{"compound": "C6H6CaCl2N2O", "space_group": "Pc", "method": "r2SCAN and r2SCAN+rVV10", "highest polar longitudinal frequency [cm-1]": 3519}